Relaxed structures from a DFT study of interstitial B at the C core of the basal 90° Shockley partial in SiC (P63mc)

They can include metastable forms and reference structures, such as a clean host or a free molecule. Learned potentials proposed many of the starting structures, and made any amorphous part.

The defect in the dipole's cell (BC448Si448, net moment 1 μB), relaxed in r2SCAN:
897
Lattice="19.5527 -20.1928 -1.5565 17.7566 20.1928 1.5522 0 0 12.3107" pbc="T T T"
Si 9.003 -2.416 -0.072
C 17.57 -17.966 -0.017
Si 19.359 -17.341 -0.013
C 19.447 -15.448 -0.012
Si 15.934 -14.798 -0.013
Si 21.234 -14.819 -0.012
C 15.968 -12.909 -0.012
C 21.279 -12.917 -0.013
Si 14.204 -12.281 -0.011
Si 19.509 -12.287 -0.012
Si 24.846 -12.301 -0.016
C 14.207 -10.41 -0.011
C 19.521 -10.396 -0.012
C 24.863 -10.392 -0.012
Si 12.433 -9.8 -0.012
Si 17.744 -9.769 -0.011
Si 23.083 -9.751 -0.012
Si 28.432 -9.761 -0.014
C 12.422 -7.93 -0.017
C 17.727 -7.878 -0.01
C 23.079 -7.842 -0.01
C 28.444 -7.832 -0.008
Si 8.887 -7.342 -0.018
Si 14.184 -7.3 -0.012
Si 19.495 -7.242 -0.01
Si 24.861 -7.196 -0.009
Si 30.236 -7.208 -0.017
C 8.898 -5.484 -0.032
C 14.153 -5.428 -0.013
C 19.446 -5.353 -0.009
C 24.834 -5.284 -0.004
C 30.263 -5.29 -0.021
Si 10.668 -4.909 -0.022
Si 5.42 -4.785 -0.009
Si 15.894 -4.76 -0.011
Si 21.21 -4.706 -0.01
Si 32.084 -4.692 -0.012
Si 26.623 -4.617 0.03
C 10.691 -3.084 -0.036
C 5.504 -2.894 -0.004
C 15.806 -2.871 -0.009
C 21.097 -2.811 -0.013
C 32.164 -2.786 -0.018
Si 14.028 -2.274 -0.009
Si 3.783 -2.225 -0.001
Si 19.279 -2.2 -0.008
Si 24.647 -2.114 0.01
Si 30.376 -2.109 -0.03
C 13.845 -0.386 0.001
C 3.954 -0.328 0.005
C 19.067 -0.315 -0.005
C 36.002 -0.304 -0.01
C 26.567 -2.683 0.09
Si 27.168 0.538 0.369
B 9.752 -0.442 0.477
C 11.129 -0.553 1.403
Si 25.079 0.537 1.402
C 20.218 -17.977 1.53
Si 22.023 -17.355 1.535
C 22.108 -15.459 1.529
C 16.8 -15.434 1.525
Si 18.578 -14.808 1.525
Si 23.906 -14.838 1.528
C 13.323 -12.886 1.528
C 18.62 -12.913 1.526
C 23.947 -12.928 1.526
Si 16.854 -12.285 1.526
Si 22.173 -12.289 1.527
C 11.55 -10.415 1.529
C 16.862 -10.403 1.527
C 22.19 -10.39 1.527
C 27.538 -10.406 1.526
Si 9.774 -9.808 1.529
Si 15.087 -9.785 1.529
Si 20.408 -9.76 1.528
Si 25.759 -9.75 1.527
C 9.771 -7.943 1.522
C 15.071 -7.904 1.528
C 20.395 -7.862 1.529
C 25.764 -7.829 1.53
Si 11.542 -7.343 1.528
Si 16.832 -7.263 1.529
Si 22.171 -7.223 1.529
Si 27.551 -7.187 1.535
C 11.532 -5.488 1.527
C 6.273 -5.431 1.525
C 16.785 -5.379 1.531
C 22.125 -5.329 1.53
C 27.56 -5.267 1.546
Si 8.045 -4.847 1.503
Si 13.271 -4.819 1.525
Si 18.537 -4.729 1.53
Si 23.898 -4.674 1.532
Si 29.388 -4.657 1.532
C 8.101 -2.97 1.473
C 2.896 -2.855 1.541
C 13.219 -2.942 1.524
C 18.426 -2.837 1.531
C 23.782 -2.78 1.534
C 29.456 -2.76 1.532
Si 11.457 -2.39 1.5
Si 6.399 -2.263 1.521
Si 16.625 -2.224 1.537
Si 21.946 -2.174 1.531
Si 33.117 -2.175 1.525
C 6.54 -0.365 1.542
C 1.329 -0.312 1.546
C 21.698 -0.291 1.528
C 33.356 -0.283 1.498
Si 19.899 0.328 1.537
Si 35.155 0.335 1.521
Si 29.923 0.393 1.522
C 8.737 2.126 1.513
C 3.328 2.203 1.546
C 14.367 2.159 1.544
C 19.723 2.22 1.538
C 24.907 2.389 1.55
Si 10.644 2.657 1.521
Si 5.145 2.819 1.542
Si 16.141 2.811 1.541
Si 21.466 2.867 1.537
Si 31.852 2.891 1.542
C 10.636 4.601 1.531
C 5.229 4.715 1.539
C 16.056 4.702 1.54
C 21.392 4.752 1.544
C 31.916 4.777 1.542
Si 7.037 5.322 1.524
Si 12.432 5.277 1.537
Si 17.828 5.351 1.541
Si 28.422 5.457 1.548
C 7.068 7.239 1.534
C 12.426 7.201 1.54
C 17.792 7.248 1.543
C 23.116 7.287 1.549
C 28.423 7.321 1.544
Si 10.645 7.845 1.539
Si 16.005 7.862 1.543
Si 21.339 7.892 1.546
C 10.655 9.767 1.543
C 16.005 9.759 1.544
C 21.331 9.772 1.545
C 26.643 9.779 1.544
Si 14.227 10.396 1.544
Si 19.559 10.401 1.545
Si 24.869 10.391 1.545
C 14.253 12.304 1.547
C 19.578 12.293 1.546
C 24.871 12.262 1.543
Si 16.043 12.928 1.547
Si 21.354 12.911 1.545
C 16.1 14.823 1.548
C 21.401 14.796 1.546
Si 17.896 15.452 1.549
Si 16.256 17.994 1.549
Si 27.663 -2.093 1.606
C 16.401 -0.339 1.553
Si 8.329 0.248 1.55
Si 3.129 0.312 1.553
Si 14.571 0.265 1.571
C 30.078 2.286 1.557
Si 26.658 2.992 1.601
C 26.66 4.848 1.574
Si 23.143 5.407 1.551
Si 26.648 7.917 1.551
C 18.007 17.349 1.552
C 28.154 -0.24 1.735
C 8.899 -5.478 3.046
Si 8.934 -2.378 3.033
Si 24.688 -2.118 3.042
C 8.858 -0.558 3.046
C 30.817 -0.251 3.013
C 24.414 -0.235 2.998
Si 22.558 0.362 3.045
Si 32.559 0.359 3.05
C 17.565 -17.965 3.063
Si 19.355 -17.339 3.066
C 19.443 -15.446 3.065
Si 15.944 -14.784 3.065
Si 21.231 -14.817 3.066
C 15.975 -12.901 3.066
C 21.277 -12.915 3.065
Si 14.207 -12.283 3.069
Si 19.507 -12.286 3.066
Si 24.846 -12.298 3.064
C 14.209 -10.412 3.068
C 19.52 -10.396 3.067
C 24.864 -10.39 3.066
Si 12.435 -9.804 3.068
Si 17.743 -9.77 3.067
Si 23.083 -9.75 3.066
Si 28.432 -9.758 3.067
C 12.426 -7.939 3.066
C 17.726 -7.879 3.068
C 23.079 -7.841 3.067
C 28.444 -7.83 3.075
Si 8.891 -7.339 3.058
Si 14.183 -7.298 3.067
Si 19.494 -7.243 3.068
Si 24.861 -7.196 3.068
Si 30.237 -7.207 3.075
C 14.149 -5.424 3.069
C 19.443 -5.354 3.069
C 24.837 -5.287 3.068
C 30.266 -5.29 3.083
Si 10.658 -4.871 3.062
Si 5.429 -4.781 3.067
Si 15.886 -4.755 3.069
Si 21.207 -4.707 3.068
Si 32.091 -4.699 3.073
Si 26.626 -4.62 3.075
C 10.663 -3.007 3.063
C 5.526 -2.885 3.069
C 15.782 -2.862 3.072
C 21.089 -2.815 3.068
C 32.184 -2.804 3.077
C 26.576 -2.687 3.077
Si 13.986 -2.267 3.076
Si 3.797 -2.225 3.08
Si 19.273 -2.2 3.07
Si 30.414 -2.113 3.068
C 13.645 -0.393 3.1
C 3.973 -0.328 3.098
C 19.052 -0.316 3.067
C 35.994 -0.302 3.072
Si 11.679 0.152 3.099
Si 0.493 0.324 3.089
Si 5.77 0.283 3.111
Si 17.25 0.305 3.077
C 11.593 2.063 3.071
C 6.023 2.173 3.086
C 17.065 2.199 3.075
C 22.353 2.249 3.078
C 32.704 2.253 3.074
C 27.522 2.377 3.147
Si 13.411 2.744 3.075
Si 7.863 2.786 3.058
Si 18.82 2.842 3.074
Si 24.068 2.932 3.099
Si 34.478 2.869 3.074
Si 29.272 2.997 3.092
C 7.921 4.683 3.069
C 13.349 4.652 3.076
C 18.734 4.729 3.078
C 24.027 4.804 3.1
C 29.295 4.849 3.082
Si 9.739 5.271 3.072
Si 15.137 5.317 3.078
Si 20.495 5.376 3.081
Si 25.779 5.447 3.107
Si 31.065 5.433 3.081
C 9.75 7.203 3.077
C 15.11 7.226 3.08
C 20.46 7.266 3.083
C 25.767 7.314 3.093
Si 13.322 7.847 3.079
Si 7.971 7.866 3.077
Si 18.679 7.878 3.081
Si 23.992 7.909 3.088
Si 29.308 7.915 3.084
C 13.328 9.757 3.081
C 18.673 9.767 3.083
C 23.985 9.777 3.083
Si 11.551 10.414 3.081
Si 16.898 10.397 3.082
Si 22.214 10.401 3.083
C 11.57 12.34 3.085
C 16.923 12.297 3.084
C 22.225 12.284 3.083
Si 13.368 12.948 3.084
Si 18.705 12.923 3.085
Si 23.999 12.886 3.081
C 13.415 14.849 3.084
C 18.761 14.814 3.087
Si 20.547 15.442 3.087
Si 15.225 15.466 3.086
C 15.329 17.364 3.086
Si 18.912 17.984 3.093
Si 27.873 0.564 3.441
Si 29.966 0.539 4.47
C 20.216 -17.975 4.604
Si 22.019 -17.35 4.609
C 22.105 -15.455 4.604
C 16.797 -15.436 4.604
Si 18.575 -14.808 4.604
Si 23.903 -14.835 4.604
C 13.32 -12.894 4.607
C 18.619 -12.913 4.605
C 23.945 -12.926 4.602
Si 16.854 -12.284 4.606
Si 22.171 -12.287 4.603
C 11.551 -10.416 4.607
C 16.861 -10.402 4.607
C 22.189 -10.389 4.605
C 27.538 -10.403 4.604
Si 9.775 -9.811 4.605
Si 15.087 -9.783 4.607
Si 20.409 -9.759 4.605
Si 25.76 -9.747 4.605
C 9.772 -7.949 4.596
C 15.07 -7.901 4.608
C 20.397 -7.859 4.606
C 25.763 -7.825 4.608
Si 11.541 -7.341 4.601
Si 16.831 -7.262 4.607
Si 22.173 -7.22 4.606
Si 27.547 -7.177 4.613
C 11.529 -5.484 4.6
C 6.27 -5.445 4.602
C 16.783 -5.377 4.608
C 22.132 -5.323 4.606
C 27.538 -5.243 4.625
Si 8.041 -4.867 4.59
Si 13.266 -4.814 4.609
Si 18.535 -4.728 4.607
Si 23.909 -4.667 4.605
Si 29.342 -4.606 4.608
C 8.094 -3.012 4.565
C 2.901 -2.854 4.618
C 13.207 -2.933 4.619
C 18.421 -2.836 4.607
C 23.816 -2.764 4.596
C 29.339 -2.632 4.604
Si 11.44 -2.392 4.645
Si 6.414 -2.275 4.614
Si 16.62 -2.223 4.608
Si 21.958 -2.171 4.599
Si 33.128 -2.176 4.607
C 1.355 -0.312 4.634
C 16.396 -0.338 4.604
C 21.7 -0.291 4.574
C 33.356 -0.284 4.604
Si 8.412 0.248 4.555
Si 14.567 0.269 4.606
Si 19.899 0.328 4.593
Si 35.153 0.336 4.614
Si 25.119 0.389 4.598
C 8.768 2.119 4.577
C 3.346 2.2 4.637
C 14.377 2.164 4.606
C 19.719 2.221 4.61
C 24.955 2.287 4.631
C 30.135 2.389 4.62
Si 10.661 2.676 4.61
Si 5.171 2.803 4.643
Si 16.147 2.814 4.609
Si 21.46 2.868 4.613
Si 31.885 2.934 4.615
C 10.643 4.613 4.614
C 5.238 4.707 4.628
C 16.06 4.705 4.615
C 21.389 4.754 4.619
C 26.658 4.834 4.649
C 31.935 4.806 4.617
Si 7.043 5.325 4.618
Si 12.44 5.285 4.615
Si 17.831 5.353 4.616
Si 23.136 5.42 4.627
Si 28.422 5.446 4.631
C 7.069 7.242 4.619
C 12.429 7.207 4.619
C 17.794 7.249 4.619
C 23.112 7.295 4.625
C 28.423 7.314 4.625
Si 10.647 7.851 4.616
Si 16.007 7.864 4.617
Si 21.337 7.895 4.622
Si 26.649 7.915 4.629
C 10.656 9.77 4.62
C 16.005 9.761 4.619
C 21.329 9.774 4.621
C 26.644 9.776 4.621
Si 14.228 10.399 4.619
Si 19.559 10.402 4.621
Si 24.87 10.391 4.621
C 14.253 12.308 4.622
C 19.579 12.295 4.623
C 24.873 12.264 4.618
Si 16.043 12.929 4.623
Si 21.356 12.913 4.623
C 16.1 14.824 4.624
C 21.405 14.8 4.624
Si 17.896 15.454 4.626
C 18.007 17.352 4.631
Si 16.254 17.995 4.628
Si 27.383 -2.064 4.672
C 6.61 -0.373 4.664
Si 3.173 0.309 4.655
Si 26.665 2.974 4.674
C 26.894 -0.232 4.798
C 11.01 -0.567 4.862
C 9.507 -0.561 5.723
C 17.566 -17.965 6.136
Si 19.353 -17.338 6.14
C 19.443 -15.446 6.142
Si 15.933 -14.798 6.143
Si 21.229 -14.815 6.141
C 15.968 -12.909 6.144
C 21.276 -12.914 6.142
Si 14.204 -12.281 6.144
Si 19.507 -12.285 6.143
Si 24.846 -12.297 6.139
C 14.207 -10.41 6.145
C 19.52 -10.395 6.144
C 24.864 -10.389 6.143
Si 12.433 -9.801 6.147
Si 17.744 -9.768 6.144
Si 28.433 -9.757 6.143
Si 23.083 -9.75 6.143
C 12.422 -7.93 6.146
C 17.727 -7.877 6.144
C 23.079 -7.841 6.145
C 28.444 -7.829 6.148
Si 8.891 -7.357 6.135
Si 14.181 -7.294 6.147
Si 19.495 -7.242 6.144
Si 24.861 -7.195 6.147
Si 30.237 -7.207 6.139
C 8.903 -5.511 6.12
C 19.446 -5.352 6.144
C 30.264 -5.29 6.134
Si 5.42 -4.799 6.14
Si 15.889 -4.756 6.148
Si 21.21 -4.705 6.144
Si 32.084 -4.692 6.143
C 5.508 -2.911 6.138
C 21.096 -2.81 6.139
C 32.164 -2.786 6.136
Si 8.996 -2.39 6.05
Si 19.278 -2.199 6.142
Si 30.375 -2.109 6.125
C 19.064 -0.313 6.139
C 24.236 -0.26 6.101
C 36.007 -0.304 6.145
C 30.638 -0.218 6.077
Si 17.249 0.307 6.143
Si 22.492 0.353 6.125
Si 32.49 0.369 6.121
C 11.683 2.113 6.14
C 17.063 2.2 6.15
C 22.343 2.248 6.148
Si 7.941 2.753 6.145
Si 13.46 2.786 6.145
C 14.147 -5.418 6.15
C 24.834 -5.283 6.151
Si 10.662 -4.903 6.15
Si 26.623 -4.617 6.185
C 10.674 -3.075 6.167
C 15.795 -2.865 6.152
C 26.568 -2.683 6.245
Si 14.012 -2.263 6.156
Si 3.801 -2.229 6.163
Si 24.647 -2.114 6.165
C 13.801 -0.376 6.167
C 4.051 -0.335 6.214
Si 12.005 0.217 6.209
Si 0.493 0.325 6.16
C 6.083 2.157 6.192
C 32.69 2.254 6.152
C 27.51 2.355 6.226
Si 18.821 2.84 6.151
Si 24.062 2.937 6.153
Si 29.263 2.946 6.174
Si 34.471 2.867 6.154
C 7.944 4.667 6.153
C 13.376 4.681 6.153
C 18.735 4.729 6.156
C 24.023 4.806 6.158
C 29.289 4.818 6.168
Si 9.752 5.286 6.153
Si 15.153 5.333 6.154
Si 20.496 5.375 6.158
Si 25.778 5.444 6.181
Si 31.059 5.421 6.159
C 9.753 7.213 6.155
C 15.119 7.236 6.157
C 20.46 7.265 6.16
C 25.767 7.312 6.17
Si 7.973 7.873 6.156
Si 13.33 7.855 6.155
Si 18.68 7.879 6.158
Si 23.992 7.908 6.165
Si 29.308 7.916 6.162
C 13.332 9.761 6.158
C 18.672 9.768 6.159
C 23.984 9.775 6.16
Si 11.554 10.412 6.159
Si 16.898 10.398 6.159
Si 22.213 10.398 6.16
C 11.576 12.33 6.163
C 16.922 12.298 6.161
C 22.223 12.28 6.16
Si 13.371 12.945 6.163
Si 18.704 12.923 6.162
Si 23.997 12.878 6.157
C 13.421 14.845 6.166
C 18.761 14.814 6.163
Si 20.548 15.441 6.164
Si 15.228 15.465 6.165
C 15.336 17.363 6.167
Si 18.918 17.985 6.171
Si 5.922 0.258 6.263
Si 27.168 0.538 6.525
Si 9.47 0.211 7.447
Si 8.04 -4.879 7.639
C 8.082 -3.034 7.572
Si 25.078 0.537 7.557
C 8.973 2.108 7.613
C 20.211 -17.975 7.678
Si 22.013 -17.349 7.678
C 22.103 -15.454 7.679
C 16.799 -15.434 7.681
Si 18.576 -14.807 7.68
Si 23.901 -14.833 7.674
C 13.323 -12.887 7.684
C 18.62 -12.912 7.681
C 23.944 -12.925 7.677
Si 16.854 -12.285 7.682
Si 22.171 -12.287 7.68
C 11.549 -10.417 7.686
C 16.862 -10.403 7.682
C 22.189 -10.388 7.682
C 27.539 -10.403 7.681
Si 9.774 -9.809 7.687
Si 15.088 -9.785 7.683
Si 20.408 -9.76 7.683
Si 25.76 -9.748 7.682
C 9.771 -7.944 7.682
C 15.073 -7.904 7.682
C 20.396 -7.861 7.683
C 25.764 -7.828 7.685
Si 11.54 -7.336 7.689
Si 16.833 -7.263 7.683
Si 22.171 -7.223 7.684
Si 27.551 -7.186 7.691
C 11.527 -5.478 7.694
C 6.264 -5.449 7.68
C 16.789 -5.379 7.684
C 22.126 -5.329 7.684
C 27.56 -5.267 7.702
Si 13.261 -4.8 7.688
Si 18.541 -4.729 7.683
Si 23.898 -4.674 7.687
Si 29.388 -4.657 7.687
C 2.897 -2.864 7.694
C 13.198 -2.91 7.697
C 18.433 -2.837 7.683
C 23.782 -2.78 7.688
C 29.456 -2.76 7.687
Si 6.386 -2.35 7.689
Si 11.431 -2.32 7.688
Si 16.637 -2.222 7.686
Si 21.947 -2.173 7.684
Si 33.116 -2.176 7.679
C 1.34 -0.313 7.698
C 16.427 -0.336 7.692
C 21.697 -0.291 7.68
C 33.353 -0.283 7.651
Si 3.148 0.311 7.712
Si 14.621 0.281 7.705
Si 19.899 0.329 7.685
Si 35.15 0.336 7.672
Si 29.923 0.393 7.677
C 3.337 2.204 7.702
C 14.388 2.174 7.693
C 19.721 2.221 7.691
C 30.077 2.286 7.712
C 24.907 2.388 7.705
Si 5.164 2.81 7.701
Si 10.76 2.762 7.679
Si 16.155 2.821 7.692
Si 21.465 2.867 7.691
Si 31.852 2.891 7.697
C 5.235 4.712 7.695
C 10.686 4.663 7.691
C 16.065 4.712 7.694
C 21.391 4.752 7.699
C 26.66 4.847 7.729
C 31.916 4.777 7.697
Si 7.043 5.325 7.681
Si 12.467 5.315 7.694
Si 17.835 5.356 7.695
Si 23.143 5.407 7.706
Si 28.422 5.456 7.704
C 7.069 7.243 7.691
C 12.441 7.225 7.696
C 17.796 7.252 7.698
C 23.116 7.287 7.704
C 28.423 7.32 7.7
Si 10.651 7.854 7.696
Si 16.01 7.868 7.697
Si 21.339 7.891 7.7
Si 26.649 7.916 7.707
C 10.657 9.772 7.699
C 16.006 9.763 7.699
C 21.33 9.77 7.699
C 26.644 9.778 7.7
Si 14.229 10.399 7.699
Si 19.559 10.399 7.699
Si 24.868 10.388 7.699
C 14.254 12.306 7.702
C 19.577 12.291 7.7
C 24.87 12.257 7.696
Si 16.043 12.928 7.701
Si 21.352 12.907 7.7
C 16.101 14.823 7.703
C 21.399 14.791 7.7
Si 17.897 15.452 7.704
C 18.009 17.348 7.707
Si 16.258 17.994 7.704
Si 27.663 -2.093 7.761
C 11.229 -0.429 7.755
Si 26.658 2.992 7.756
C 6.758 -0.511 7.89
C 28.153 -0.24 7.891
C 8.273 -0.519 8.628
Si 8.829 -2.347 9.101
C 17.564 -17.966 9.217
Si 19.353 -17.339 9.218
C 19.443 -15.446 9.22
Si 15.944 -14.785 9.221
Si 21.23 -14.816 9.219
C 15.975 -12.901 9.222
C 21.277 -12.915 9.22
Si 14.207 -12.283 9.224
Si 19.507 -12.287 9.221
Si 24.847 -12.302 9.215
C 14.209 -10.412 9.223
C 19.521 -10.396 9.222
C 24.865 -10.392 9.22
Si 12.435 -9.804 9.223
Si 17.744 -9.77 9.222
Si 23.083 -9.751 9.221
Si 28.432 -9.759 9.223
C 12.429 -7.939 9.219
C 17.727 -7.879 9.222
C 23.079 -7.842 9.223
C 28.444 -7.83 9.23
Si 8.888 -7.337 9.217
Si 14.186 -7.297 9.219
Si 19.495 -7.243 9.222
Si 24.861 -7.197 9.224
Si 30.237 -7.207 9.232
C 8.887 -5.474 9.202
C 14.155 -5.423 9.217
C 19.446 -5.355 9.223
C 24.836 -5.287 9.224
C 30.265 -5.29 9.239
Si 5.419 -4.806 9.228
Si 10.633 -4.843 9.209
Si 15.895 -4.757 9.222
Si 21.209 -4.708 9.223
Si 32.09 -4.699 9.229
Si 26.626 -4.62 9.23
C 10.593 -2.952 9.209
C 5.51 -2.926 9.239
C 15.806 -2.865 9.224
C 21.093 -2.816 9.222
C 32.183 -2.804 9.232
C 26.575 -2.687 9.232
Si 14.027 -2.259 9.227
Si 3.792 -2.24 9.234
Si 19.28 -2.201 9.223
Si 24.687 -2.118 9.198
Si 30.413 -2.114 9.224
C 19.062 -0.317 9.22
C 30.816 -0.251 9.168
C 35.985 -0.302 9.22
C 24.412 -0.235 9.154
Si 0.479 0.325 9.231
Si 17.267 0.308 9.227
Si 22.555 0.362 9.2
Si 32.558 0.358 9.204
C 6.053 2.146 9.22
C 11.681 2.113 9.238
C 17.069 2.202 9.231
C 22.351 2.249 9.233
C 32.703 2.252 9.23
Si 7.931 2.734 9.153
Si 13.463 2.784 9.24
Si 18.823 2.844 9.23
Si 34.476 2.869 9.228
Si 29.272 2.997 9.247
C 7.942 4.653 9.196
C 13.377 4.681 9.234
C 18.737 4.731 9.234
C 29.295 4.849 9.238
Si 9.752 5.279 9.226
Si 15.155 5.334 9.236
Si 20.496 5.376 9.237
Si 31.066 5.432 9.237
C 9.752 7.208 9.233
C 15.12 7.237 9.237
C 20.461 7.266 9.239
C 25.767 7.313 9.249
Si 7.973 7.87 9.23
Si 13.33 7.856 9.238
Si 18.68 7.88 9.237
Si 23.992 7.908 9.243
Si 29.308 7.914 9.239
C 13.331 9.764 9.239
C 18.672 9.767 9.238
C 23.984 9.776 9.239
Si 11.552 10.416 9.239
Si 16.898 10.398 9.239
Si 22.212 10.396 9.239
C 11.57 12.341 9.241
C 16.922 12.297 9.24
C 22.221 12.277 9.238
Si 13.368 12.948 9.24
Si 18.703 12.92 9.24
Si 23.994 12.875 9.235
C 13.415 14.849 9.24
C 18.76 14.811 9.242
Si 20.546 15.434 9.241
Si 15.225 15.465 9.241
C 15.328 17.364 9.24
Si 18.915 17.982 9.246
C 13.803 -0.372 9.257
C 3.973 -0.34 9.253
Si 11.979 0.215 9.268
Si 5.774 0.252 9.28
C 27.522 2.377 9.302
Si 24.067 2.932 9.255
C 24.026 4.804 9.256
Si 25.778 5.447 9.263
Si 27.873 0.564 9.596
Si 8.363 0.223 10.399
Si 29.966 0.538 10.626
Si 11.541 -7.336 10.748
C 11.529 -5.475 10.736
Si 8.037 -4.845 10.741
C 8.085 -2.962 10.717
Si 11.477 -2.405 10.746
C 21.699 -0.292 10.732
C 8.769 2.09 10.696
Si 7.044 5.31 10.748
C 20.215 -17.976 10.756
Si 22.017 -17.351 10.756
C 22.106 -15.457 10.756
C 16.799 -15.437 10.76
Si 18.577 -14.81 10.76
Si 23.904 -14.835 10.751
C 13.32 -12.893 10.763
C 18.62 -12.914 10.761
C 23.946 -12.927 10.754
Si 16.855 -12.285 10.762
Si 22.172 -12.289 10.758
C 11.549 -10.415 10.761
C 16.862 -10.403 10.762
C 22.19 -10.39 10.76
C 27.537 -10.408 10.758
Si 9.774 -9.807 10.762
Si 15.088 -9.784 10.761
Si 20.409 -9.76 10.761
Si 25.76 -9.75 10.76
C 9.77 -7.941 10.755
C 15.073 -7.903 10.759
C 20.397 -7.86 10.761
C 25.763 -7.827 10.763
Si 16.833 -7.264 10.761
Si 22.174 -7.221 10.762
Si 27.547 -7.178 10.769
C 6.27 -5.44 10.765
C 16.789 -5.38 10.761
C 22.132 -5.324 10.762
C 27.538 -5.243 10.78
Si 13.276 -4.821 10.755
Si 18.541 -4.73 10.762
Si 23.909 -4.667 10.761
Si 29.342 -4.606 10.764
C 2.891 -2.861 10.77
C 13.232 -2.946 10.753
C 18.433 -2.838 10.763
C 23.816 -2.764 10.752
C 29.339 -2.632 10.759
Si 6.388 -2.276 10.777
Si 16.64 -2.224 10.765
Si 21.958 -2.172 10.755
Si 33.128 -2.177 10.762
Si 27.382 -2.064 10.828
C 11.253 -0.545 10.804
C 6.61 -0.384 10.834
C 1.323 -0.313 10.771
C 16.443 -0.338 10.768
C 33.355 -0.284 10.759
Si 3.119 0.312 10.779
Si 14.646 0.28 10.778
Si 19.898 0.327 10.753
Si 35.151 0.336 10.767
Si 25.118 0.388 10.753
C 3.331 2.203 10.769
C 14.395 2.172 10.778
C 19.718 2.22 10.768
C 24.954 2.287 10.786
C 30.136 2.389 10.776
Si 10.679 2.666 10.757
Si 5.157 2.814 10.759
Si 16.158 2.821 10.774
Si 21.459 2.867 10.77
Si 31.886 2.934 10.771
Si 26.664 2.974 10.83
C 10.645 4.607 10.767
C 5.233 4.711 10.762
C 16.066 4.711 10.774
C 21.389 4.754 10.776
C 26.658 4.834 10.805
C 31.936 4.805 10.773
Si 12.442 5.286 10.771
Si 17.835 5.356 10.775
Si 23.136 5.42 10.783
Si 28.421 5.446 10.787
C 7.07 7.233 10.763
C 12.429 7.207 10.772
C 17.796 7.251 10.776
C 23.112 7.295 10.782
C 28.423 7.314 10.78
Si 10.647 7.849 10.773
Si 16.009 7.867 10.777
Si 21.337 7.895 10.779
Si 26.649 7.916 10.785
C 10.655 9.769 10.776
C 16.006 9.762 10.778
C 21.328 9.773 10.778
C 26.644 9.777 10.778
Si 14.228 10.399 10.778
Si 19.558 10.4 10.778
Si 24.869 10.391 10.778
C 14.253 12.307 10.779
C 19.575 12.291 10.779
C 24.871 12.263 10.775
Si 16.042 12.928 10.779
Si 21.351 12.905 10.778
C 16.099 14.823 10.78
C 21.397 14.787 10.78
Si 17.895 15.452 10.78
C 18.003 17.349 10.781
Si 16.251 17.994 10.78
C 26.893 -0.232 10.953
C 9.841 -0.444 11.311
C 30.639 -0.218 12.233
C 24.235 -0.26 12.257
Si 12.056 0.189 12.311
Si 0.485 0.325 12.313
Si 5.754 0.292 12.323
Si 17.254 0.305 12.318
Si 22.492 0.352 12.282
Si 32.492 0.369 12.277
C 11.655 2.076 12.301
C 6.014 2.175 12.305
C 17.065 2.198 12.315
C 22.343 2.248 12.305
C 32.692 2.254 12.309
Si 7.865 2.744 12.263
Si 13.44 2.774 12.31
Si 18.821 2.839 12.312
Si 24.062 2.936 12.308
Si 29.264 2.946 12.33
Si 34.473 2.866 12.311
C 7.925 4.657 12.287
C 13.363 4.67 12.31
C 18.736 4.728 12.314
C 24.024 4.806 12.314
C 29.289 4.818 12.324
Si 9.737 5.265 12.302
Si 15.146 5.327 12.312
Si 20.496 5.375 12.316
Si 25.778 5.444 12.337
Si 31.059 5.422 12.315
C 9.749 7.2 12.31
C 15.115 7.231 12.313
C 20.46 7.265 12.317
C 25.766 7.312 12.325
Si 13.324 7.846 12.314
Si 7.971 7.865 12.306
Si 18.679 7.878 12.316
Si 23.992 7.908 12.321
Si 29.308 7.916 12.316
C 13.33 9.755 12.316
C 18.672 9.767 12.317
C 23.985 9.776 12.317
Si 11.554 10.409 12.316
Si 16.898 10.397 12.317
Si 22.213 10.398 12.317
C 11.576 12.328 12.319
C 16.921 12.297 12.318
C 22.224 12.281 12.317
Si 13.371 12.945 12.32
Si 18.703 12.921 12.318
Si 23.998 12.881 12.316
C 13.42 14.845 12.322
C 18.758 14.812 12.319
Si 20.544 15.436 12.319
Si 15.228 15.464 12.32
C 15.336 17.363 12.321
Si 18.908 17.983 12.322
C 27.51 2.355 12.381
